Calculated properties

## tetragonal CaNi2As2 in P4/nmm
SevenNet-0 (machine-learned potential) results
formation energy: -0.7 eV/atom